First-principles data

Si4C (space group C2/m), neutral C vacancy, 30-atom cell, Si-rich
functional: WC
remark: doubtful: it includes the strain energy of another functional's geometry
defect formation energy: 0.6 eV

TiMnS4 (space group C2/m)
functional: r2SCAN+rVV10
density of states within about 0.4 eV of the Fermi level: 0.170 states/eV per atom
spin polarisation near the Fermi level: 36.74 %
largest spin moment on one atom: 3.049 μB

Cu₃Ge₄La₂Pd (space group P4̄m2), neutral palladium-on-copper antisite defect (Pd_Cu) (5-fold site), supercell size: 30 atoms, reference: pure elements
functional: DFT-r2SCAN
defect formation energy: -0.8 eV

Nb₃Se₂ (space group I4/mmm), sheet, layer count 2
functional: DFT (LDA)
density of states within about 0.2 eV of the Fermi level: 0.388 states/eV per atom

InSb₃SeTe₅ (space group R3m), neutral selenium-on-tellurium antisite defect (Se_Te) (site 4 of 5), simulation box of 40 atoms
functional: rev-vdW-DF2
density of states within about 0.4 eV of the Fermi level: 0.169 states/eV per atom

Ag₂AuCu (space group P4/mmm)
functional: DFT-HSE06
calculated band gap: 0.0 eV

Ag₃Co₅ (space group P1), magnesium replacing silver (Mg_Ag) (next to 6 Ag and 6 Co), 1-in-12 replacement
functional: DFT-HSE06
remark: doubtful: the cells may be in different spin or electronic states, so their differences needn't come from the stated change
density of states within about 0.4 eV of the Fermi level: 0.242 states/eV per atom
spin polarisation near the Fermi level: -12.22 %
net spin moment of the cell: 41.11 μB
largest spin moment on one atom: 2.249 μB

Ge₃LaOs (space group I4mm), (100) face, thickness t = 17.7 Å
functional: DFT-PBEsol
work function: 4.2 eV

Lu5ScSe4S4 (space group P1)
functional: MACE-MPA-0 (machine-learned potential)
bulk modulus: 48 GPa

Al₂Ca₃Ir₆Nb₃Zn (space group F222)
functional: DFT-r2SCAN
density: 9.636 g/cm³
mean distance to the nearest neighbour: 2.675 Å
lattice constant a: 5.880 Å
lattice constant b: 11.12 Å
lattice constant c: 17.62 Å
mean distance from Al to its 4 nearest neighbours: 2.543 Å

CaO₃Pd (space group Cmcm), neutral calcium monovacancy (V_Ca), simulation box of 30 atoms
functional: BEEF-vdW
calculated widest gap near the Fermi level: 0.636 eV
calculated gap between filled and empty levels: 0.000 eV

Fe₇Ir (space group I4/mmm), (100) face, thickness t = 6.0 Å
functional: DFT-HSE06
density of states within about 0.2 eV of the Fermi level: 0.355 states/eV per atom
largest spin moment on one atom: 3.317 μB

SrLaAuGe (space group F-43m), (110) surface, 10.6 Å film
functional: HISS+SOC
remark: doubtful: it includes the strain energy of another functional's geometry
surface energy: 0.7 J/m2

Y5SnSi2 (space group I4/mcm), neutral Sn vacancy, 32-atom cell, from the pure elements
functional: PET-OMat-S (machine-learned potential)
defect formation energy: 3.4 eV

CaPt₂Y (space group P4/mmm)
functional: HISS
density of states within about 0.4 eV of the Fermi level: 0.360 states/eV per atom

Cl₂PRh, arsenic replacing phosphorus (As_P) in a sheet, 1-in-9 replacement
functional: HSE03
remark: doubtful
electron affinity: 4.8 eV